First-principles data

Crystal	Space group	Theory	Fröhlich polaron constant α of conduction electrons	Conduction-band polaron binding energy [meV]	Polaron effective mass m*_p (electron) [m₀]	Fröhlich coupling constant α for holes	Polaron binding energy for holes [meV]	Hole-polaron mass m_pol [m₀]
monoclinic Bi2InO4F	C2/m	r2SCAN	1.90	102	0.73	3.34	182	3.3